First-principles data

formula; symmetry; functional; result
Cs3PS3; R3m; DD-RSH-CAM; calculated band gap 4.30 eV
rubidium lithium molybdate; I-4; DFT (r2SCAN); mean electron mass 2.33 electron masses